Simulation summary

AuCoTe2 [P63/mmc, No. 194] was studied in DFT-PBEsol (remark: without LO-TO splitting), where its highest-frequency Γ mode without LO–TO splitting equals 257 cm-1.
Al3PAsSb [C222, No. 21] (under uniaxial strain of -1% in the [010] direction) was studied in DFT-PBEsol, where its frequency of the lowest Γ-point optical mode (negative values denote imaginary frequencies) equals 69.97 cm-1, its average lattice thermal conductivity at 300 K equals 21.48 W/(m K) and its lattice thermal conductivity (κ_xx + κ_yy + κ_zz)/3 at 300 K with one isotope per element equals 21.72 W/(m K).
Zr2AuGa [Pmmm] was studied in HISS+SOC, where its N(E) within ~0.2 eV of E_F equals 0.530 states/eV per atom and its mean Fermi speed equals 5.149 10⁵ m/s.
Within DFT-HSE06, BaCaF4 [I41/amd, No. 141] is found to have a frequency of the lowest Γ-point optical mode (negative values denote imaginary frequencies) of 20.81 cm-1.
NaCl-type MgTe ((111) biaxial strain, ε = +1.5%) was studied in LAK, where its E_strained − E_unstrained equals 4.048 meV/atom and its mean biaxial stress (tension positive) equals 1.528 GPa.
Within DFT-PBEsol, V2AlC [R3m, No. 160] is found to have a N(E) within ~0.2 eV of E_F of 0.529 states/eV per atom, a mean Fermi speed of 3.241 10⁵ m/s, a G_Hill of 139.1 GPa, a Young's modulus E in the Hill approximation of 333.0 GPa, an elastic stiffness constant C11 of 362.2 GPa and an elastic stiffness constant C12 of 79.14 GPa. Experiment gives V2AlC (211 MAX phase, P63/mmc) a Young's modulus of 283 GPa. Experiment gives V2AlC (P63/mmc) a shear modulus of 116 GPa.
Within rev-vdW-DF2, Zr2Hf3Ir [R-3m, No. 166] (remark: doubtful: it includes the strain energy of another functional's geometry) is found to have a ΔH_f of -0.4 eV per atom.
Within PET-OMAD-S (machine-learned potential), Ca2Mg2Si3Ge3 [Pm, No. 6] is found to have a bulk modulus K of 48 GPa.
RuPt7 [Fm-3m, No. 225] was studied in PBEsol+SOC, where its calculated E_gap equals 0.0 eV.
Within PET-OMat-S (machine-learned potential), LaYPd4Al2 [P-6m2, No. 187] is found to have an elastic stiffness constant C44 of 28.84 GPa, a Poisson's ratio (Voigt–Reuss–Hill average) of 0.335, a longitudinal wave speed c_L in a polycrystal of 4.341 km s⁻¹, a speed of sound (shear waves, polycrystal) of 2.161 km s⁻¹ and a Debye characteristic temperature from elastic data of 265.7 K.
Pd2Zn3 [P-3m1] was studied in rVV10, where its volume per atom equals 17 Å^3/atom.
Within DFT-r2SCAN, Ag2ZnSnTe4 [I-4, No. 82] (ε_biax = +2.25% in the (001) plane, all other strains zero) is found to have a calculated direct band gap of 0.337 eV.
Within rVV10, Ti3PtSe8 [P-3m1, No. 164] is found to have a volume per atom of 23 Å^3/atom.
CdIn2SiO6 [R3, No. 146] ((0001) biaxial strain, ε = +0.75%) was studied in DFT-PBEsol, where its frequency of the lowest Γ-point optical mode (negative values denote imaginary frequencies) equals 95.85 cm-1, its average high-frequency dielectric constant equals 4.799, its zero-frequency electronic refractive index (directional average) equals 2.191 and its linear birefringence (e-ray index minus o-ray index) equals -0.070.
Al4P3Sb [Pmm2, No. 25] was studied in rSCAN (remark: doubtful: it includes the strain energy of another functional's geometry), where its ΔH_f equals -0.6 eV per atom.
Within DFT-PBEsol, RhPt2Zn [Cmmm, No. 65] is found to have a speed of sound (shear waves, polycrystal) of 2.538 km s⁻¹ and a Debye characteristic temperature from elastic data of 349.7 K.